Computed values

When a surface Ir atom (bonded to H and 9 Ir; 1.2 Å below the adsorbate-free surface's top heavy atom; one of 3 alike) beside intact adsorbed GaEt3 on O-covered Ir(111) (0.25 ML, fcc sites, 2×2) (adsorption density 0.98 nm⁻²) is calculated with PBEsol ΔSCF on r2SCAN+rVV10 geometries (remark: its lab check passed, but had no case like this; at best metastable, as a reacted form is lower), the BE(Ir 4f7/2) relative to the Fermi edge with single-line experimental calibration is 60.24 eV and the Ir 4f7/2 binding energy shift relative to the substrate peak is -0.57 eV.